Calculated properties

Formula	Symmetry	System	Functional	Result
ZrV2Te6	-	Bi substituting for Te (next to 2 V and 1 Zr) in a sheet, 1 in 18	DFT (PBEsol)	density of states within about 0.4 eV of the Fermi level 0.687 states/eV per atom; spin polarisation near the Fermi level 7.85 %; largest spin moment on one atom 1.063 μB
YRh2B2C	I4/mmm	(100) surface, 3.7 Å film	DFT (PBEsol)	work function 4.26 eV
Ta2Fe3Co	R-3m	neutral Co_{Fe} defect, simulation box of 24 atoms	DFT (r2SCAN)	mean outward shift of the defect site's first shell of neighbours -0.004 Å; largest shift of a host atom 0.017 Å
MgVRu2	P4/mmm	(110) surface, 8.4 Å film	DFT (PBEsol)	density of states within about 0.2 eV of the Fermi level 0.869 states/eV per atom